| compound | space group | case | method | remark | result |
|---|---|---|---|---|---|
| shorted metal-ferroelectric-metal structure of Pca2_1 Hf0.5Zr0.5O2(111) with Ru(0001) as top and bottom electrodes | - | d = 6 cation planes, ordered cation sublattice, hcp Ru strained to be commensurate with the film, one domain, abrupt junctions, P referred to cubic fluorite, added H to outermost cation ratio of 1/2 at the top junction, P↓ (away from the top) | PBEsol on r²SCAN+rVV10 geometries | not checked against measurements; includes any change in the interface's reconstruction | energy change from the stoichiometric interface (relative to H2 at 0 K, uncorrected) -0.33 eV per H added |
| gas-phase dissociative ionization e⁻ + SnMe2Et → SnMe2 + C2H5⁺ + 2 e⁻ | - | - | ωB97M-V//ωB97X-D3(BJ) | not checked against measurements | thermochemical threshold energy at 0 K 9.47 eV |
| gas-phase dissociative electron attachment e⁻ + AlMe(NCO) → Al(NCO)⁻ + CH3 | - | - | ωB97M-V//ωB97X-D3(BJ) | not checked against measurements | thermochemical threshold energy at 0 K 1.29 eV |
| Mo(NH2)I* → Mo(NH2)* + I* on the Mo/N-terminated β-Mo2N(001) surface | - | - | rev-vdW-DF2 | this method missed its lab check; the program warned about an electronic state | activation barrier from the adsorbed reactant 0.28 eV |
| otherwise H-covered Si(110) | - | reaction CH3* + H* → CH4(g) (recombinative desorption) at two bonded surface atoms (Si-CH3 and Si-H), 1.25 nm² cell | transition-state theory on HSE06-D3(BJ)//r²SCAN+rVV10 with a CCSD(T) cluster correction | r2SCAN+rVV10 missed its lab check on barriers | log10 of the rate constant of crossing the barrier in s⁻¹ (from the start of the path, 400 °C) -10.5; log10 of the rate constant of crossing the barrier in s⁻¹ (from the start of the path, 600 °C) -5.0; log10 of the rate constant of crossing the barrier in s⁻¹ (from the start of the path, 800 °C) -1.6; log10 of the rate constant of crossing the barrier in s⁻¹ (from the start of the path, 1000 °C) 0.8 |
| monoclinic zirconia | - | Ge dopant on a Zr site, charge -1, spin 1/2, about C1 symmetry, nucleus: O with 1 Ge at 1.84 Å and 2 Zr at 2.10 to 2.17 Å, 1.84 Å from the atom with the most spin | DD-PBE0 on HSE06 geometries | this charge is never the stable one | isotropic ¹⁷O hyperfine coupling a -62.2 MHz; axial ¹⁷O hyperfine coupling b (A∥ = a + 2b) -13.1 MHz; quadrupole coupling eQVzz/h of ¹⁷O -4.63 MHz; net spin on the atom (in its Voronoi cell) 0.080 electrons |
| neutral Ba atom interacting with a second neutral Ba atom in vacuum | - | head-on impact, CM-frame energies, lowest electronic state obtained | scalar-relativistic Hartree-Fock | not checked against measurements | distance of closest approach (at 1 eV) 3.130 Å; distance of closest approach (at 3 eV) 2.636 Å; distance of closest approach (at 10 eV) 2.179 Å; distance of closest approach (at 30 eV) 1.802 Å; distance of closest approach (at 100 eV) 1.407 Å; distance of closest approach (at 300 eV) 1.058 Å |
| clean TiN(100) | - | MoCl5 adsorbed on a full inhibitor layer of benzotriazole (bound by benzotriazole → C6H4N3* + ½ H2; 5.0 per nm²), less one molecule per cell,, 1.78 nm² periodic slab model | r²SCAN+rVV10 | it binds more strongly between the inhibitors; its electronic state is in doubt; the adsorbed precursor is ionized, so this holds only at about one per cell | shortest distance from the molecule's Cl to an inhibitor's H 2.75 Å; height of the precursor's Mo above the undisturbed layer's top heavy atom 3.1 Å; net Bader charge of the adsorbed molecule -0.60 e |
| Cu(111) (clean surface) | - | tetrakis(dimethylamido)hafnium adsorbed on a full inhibitor layer of iodoethane (bound by EtI → C2H5* + I*; 2.7 per nm²), less one molecule per cell,, 1.48 nm² periodic slab model | r²SCAN+rVV10 | not checked against measurements | molecular adsorption energy (negative if bound) -1.10 eV |
| amorphous Al2O3 with 7.2 OH per nm² | - | MoCl5 adsorbed on a full inhibitor layer of (dimethylamino)trimethylsilane (bound by SiMe3(NMe2) + H* → SiC3H9* + C2H7N; 2.7 per nm²), less one molecule per cell,, 1.11 nm² cell | transition-state theory on optB88-vdW//r²SCAN+rVV10 | not checked against measurements; one patch of a glass that a learned potential made; the slab has a lower form; with estimated vibrations | Arrhenius activation energy of molecular desorption (400 °C) 1.57 eV; log10 of the rate constant of molecular desorption in s⁻¹ (250 °C) 1.9; log10 of the rate constant of molecular desorption in s⁻¹ (400 °C) 5.4; log10 of the rate constant of molecular desorption in s⁻¹ (550 °C) 7.5 |
| a free-standing (112) film of 8 cation layers cut from tetragonal (P42/nmc) HfO2 | - | indexed on a 3.6 × 3.6 × 5.2 Å cell, with 3 HCl taken up on each face per 36 Å² cell | r²SCAN+rVV10 | not checked against measurements; it may have no barrier to the lower form; only metastable | mean bond length of OH bound to 3 cations (at the surface) 2.26 Å; mean Bader charge of OH bound to 3 cations (at the surface) -0.69 e; mean bond length of H2O bound to 1 cation (at the surface) 2.15 Å; mean Bader charge of H2O bound to 1 cation (at the surface) 0.01 e |
| dissociation of adsorbed CH3C(O)CC(CH)O into adsorbed CH2C(O)CC(CH)O and H on Ir(211) | - | - | optB88-vdW//rev-vdW-DF2 | not checked against measurements | reaction energy (each species adsorbed separately) -0.41 eV |
| CH2CHCH2 on the Si-terminated PtSi(011) surface (axes b < a < c) | - | - | r²SCAN+rVV10//rev-vdW-DF2 | the same calculation in rev-vdW-DF2 missed its lab check | formation energy (against CH4(g) and H2(g)) 1.74 eV |
| gas-phase ion-pair formation e⁻ + WF5(NEt2) → WF4(NEt2)⁺ + F⁻ + e⁻ | - | - | B2GP-PLYP-D3(BJ)//ωB97X-D3(BJ) | not checked against measurements | thermochemical threshold energy at 0 K 8.63 eV |
| isolated neutral Ru–Xe atom pair | - | vs. Ecm, classical scattering on the repulsive part of V(r), lowest state found | scalar-relativistic PBE0 | not checked against measurements | momentum-transfer cross section (at 100 eV) 5.48 Å²; momentum-transfer cross section (at 300 eV) 3.55 Å²; momentum-transfer cross section (at 1000 eV) 1.97 Å²; momentum-transfer cross section (at 3000 eV) 1.07 Å² |
| zinc-blende GaAs | F-43m | O on As's site, charge -1, O relaxed off the site, no free-carrier scattering, 1e20 defects/cm³ | HSE06 (partly with r²SCAN force constants) + T-matrix and Boltzmann transport | the same calculation in r2SCAN missed its lab check on dopants that give free carriers; the defect's scattering is probably a little low; from a small supercell, whose images affect the defect strongly | reduction of the lattice thermal conductivity at 300 K 67 %; added thermal resistivity at 300 K 43 m K/kW |
| fluorinated cubic In2O3(111) (bixbyite structure, θ_F = 10.1 nm⁻²) | - | surface In atom (bonded to 4 F and 2 O; 1.3 Å below the surface's top heavy atom) | PBEsol ΔSCF on r²SCAN+rVV10 geometries | its lab check passed, but had no case like this; one of several forms of this termination; its calibration, in a metal, may not carry over | core-level In 3d5/2 binding energy (from the vacuum level, calibrated to one measured line) 451.46 eV |
| gaseous TiCl2I | - | name: dichloroiodotitanium | ωB97X-D3(BJ) | - | Ti-Cl distance (center to ligand) 2.187 Å; Ti-I distance 2.529 Å; Cl-Ti-Cl angle 121 degrees; Cl-Ti-I angle 119 degrees |
| loss of Cl from Al(CH3CH(CH2)CH3)Cl* forming Al(CH3CH(CH2)CH3)* and Cl* over RuAl(100) (Al-terminated) | - | - | rev-vdW-DF2 | this method missed its lab check | activation barrier from the adsorbed reactant 0.56 eV |
| gas-phase protolysis Ir(acac)(cod) + HI → Ir(cod)I + Hacac | - | Hacac: acetylacetone (enol), acac: acetylacetonate, cod: 1,5-cyclooctadiene | transition-state theory with Eckart tunneling on ωB97M-V//ωB97X-D3(BJ) | this method missed its lab check on rates | log10 of the rate constant in cm³ molecule⁻¹ s⁻¹ (100 °C, high-pressure limit) -17.2; log10 of the rate constant in cm³ molecule⁻¹ s⁻¹ (200 °C, high-pressure limit) -16.5; log10 of the rate constant in cm³ molecule⁻¹ s⁻¹ (300 °C, high-pressure limit) -16.0; log10 of the rate constant in cm³ molecule⁻¹ s⁻¹ (400 °C, high-pressure limit) -15.6 |
| non-crystalline In–Ga–Zn oxide with [In]:[Ga]:[Zn] = 3:1:1 | - | O atom (bonded to 2 In and 1 Ga at 1.82 to 2.18 Å), melt-quench model no. 3, without defects | HSE06 on r²SCAN geometries | such values missed their lab check; a learned potential made the glass | quadrupole coupling C_Q of ¹⁷O 3.75 MHz |
| amorphous form of InGaZnO4 | - | O atom (bonded to 1 Ga and 2 Zn; 3.01 Å from the defect) at interstitial H (charge -1; as H on metal; nearest metals Ga at 1.7 Å, Zn at 1.7 Å, Ga at 3.0 Å, In at 3.3 Å and Ga at 3.4 Å) | r2SCAN meta-GGA | such values missed their lab check; a learned potential made the glass; the structure isn't a minimum in HSE06; usually not the lowest form at this charge | quadrupole coupling C_Q of ¹⁷O 4.92 MHz; field-gradient asymmetry η 0.54 |
| MoCl3 on Si-terminated hexagonal MoSi2(10-11) | - | - | optB88-vdW//rev-vdW-DF2 | the same calculation in rev-vdW-DF2 missed its lab check; the surface itself rearranges; some starts fell apart, so it may be short-lived | adsorption energy (negative if bound) -3.75 eV; formation energy (against Mo(s), HCl(g) and H2(g)) -2.96 eV |
| interstitial H in amorphous In-Zn oxide (In:Zn = 1:2) | - | charge -1, with H bonded to Zn at 1.66 Å, Zn at 1.72 Å, and 2.39 Å from the nearest O | r2SCAN meta-GGA | a learned potential made the glass; this method's wavenumbers just missed their lab check | highest harmonic wavenumber of H 1393 cm-1; Bader charge of H -0.41 e |